DFT results

At the r2SCAN+U+rVV10 level, the cobalt manganese oxide CoMn$_{2}$O$_{6}$ (C2/m, No. 12) shows a √⟨u²⟩ per Cartesian component for Co at 0 K of 0.035 Å, a √⟨u²⟩ per Cartesian component for Mn at 0 K of 0.036 Å and a √⟨u²⟩ per Cartesian component for O at 0 K of 0.051 Å.

At the r2SCAN+rVV10 level, Ho2MgSe4 (Fd-3m) (at 600 K) shows a third-order anharmonic force in classically sampled thermal configurations as a percent of the harmonic force of 28, a four-phonon scattering as a percentage of all scattering of heat-carrying phonons of 19 and a percentage contribution of tunneling to thermal conductivity of 9.

According to r2SCAN + spin-orbit coupling, n-type carriers in lithium diarsenate (P$\bar{1}$, No. 2) has an absolute Seebeck coefficient S(T = 600 K) at doping level N = 1e+18 cm⁻³ of -522 μV K⁻¹, an absolute Seebeck coefficient S(T = 600 K) at doping level N = 1e+19 cm⁻³ of -326 μV K⁻¹, an absolute Seebeck coefficient S(T = 600 K) at doping level N = 1e+20 cm⁻³ of -146 μV K⁻¹ and an absolute Seebeck coefficient S(T = 600 K) at doping level N = 1e+21 cm⁻³ of -38 μV K⁻¹.

At the r²SCAN level, the sodium niobium oxide NaNbO$_{2}$ (P6$_{3}$/mmc, No. 194) (temperature: 600 K) shows a frequency at 50% cumulative lattice thermal conductivity of 153 cm^-1 and a frequency at 90% cumulative lattice thermal conductivity of 289 cm^-1.

According to r²SCAN, the vanadium ruthenium arsenide VRuAs (F$\bar{4}$3m, No. 216) has a static dielectric constant ε$_{0}$ of 45.0.

At the PBEsol on HSE06 bands level, p-type carriers in wurtzite-derived Zn$_{2}$PN$_{3}$ (remark: Along at least one direction, the mobility isn't converged) shows a drift mobility μ$_{a}$ along a at T = 300 K of 88 cm² V⁻¹ s⁻¹, a drift mobility along the b axis at 300 K of 83 cm² V⁻¹ s⁻¹ and a drift mobility along the c axis at 300 K of 41 cm² V⁻¹ s⁻¹.

According to r²SCAN, Na$_{4}$Cd$_{2}$Si$_{3}$O$_{10}$ (C2/c, No. 15) (temperature: 600 K) has a third-order anharmonic force in classically sampled thermal configurations as a percent of the harmonic force of 22, a four-phonon scattering as a percentage of all scattering of heat-carrying phonons of 26 and a percentage contribution of tunneling to thermal conductivity of 51.

At the r2SCAN+rVV10 level, KAlSiS4 (I-4) (at 300 K) shows a grain-interior phonon thermal conductivity parallel to a at 100 nm grain size of 1.5 W/m·K, a lattice thermal conductivity κ$_{L}$ of an individual 100 nm crystallite along the b axis of 1.5 W/m·K and a lattice thermal conductivity along the c axis within a single 100 nm grain of 0.78 W/m·K.